First-principles data

crystal & system & method & remark & activation energy for reaction out of the adsorbed state from the Arrhenius equation at 250 °C [eV] & log10 of the surface reaction rate constant relative to the adsorbed state, k in s⁻¹, T = 250 °C & decadic logarithm of the reverse reaction rate constant, k in s⁻¹, at 250 °C & log10 of the fraction of impinging molecules that react at 250 °C \\
\hline
methylated amorphous SiO2 with 2.8 × 10¹⁴ Si-CH3/cm² and 1.4 × 10¹⁴ OH/cm² (SiOCH model) & reaction O-H* + Ge2H6 → O-GeH2(GeH3)* + H2, surface cell area 1.45 nm², p = 10 Pa & transition-state theory on rev-vdW-DF2//r²SCAN+rVV10 & this method missed its lab check on sticking probabilities; one patch of a glass that a learned potential made; the slab may have a lower form & 1.78 & -5.3 & -7.7 & -18.0 \\